{"compound": "La6CoRhPt2", "space_group": "R3", "method": "r²SCAN", "DOS at the Fermi level [per eV per atom]": 0.81}
{"compound": "YLa₃P₄", "space_group": "Cmmm", "method": "r2SCAN+rVV10", "total solar absorptance of an opaque surface [%]": 65, "daylight transmission at 10 nm thickness [%]": 47, "width of the hyperbolic region [eV]": 0.00, "average interband dielectric loss factor ε″ over the 800–2500 nm band": 9.3}
{"compound": "TaNbNiRh", "space_group": "P4mm", "method": "r²SCAN", "average interband dielectric loss factor ε″ over the 800–2500 nm band": 50}
{"compound": "Mo₆Nb₅Hf", "space_group": "Immm", "method": "r²SCAN", "L* value": 79, "CIELAB a* (+ red, − green)": 2, "b* (CIELAB color)": 0.00, "chroma C*": 2}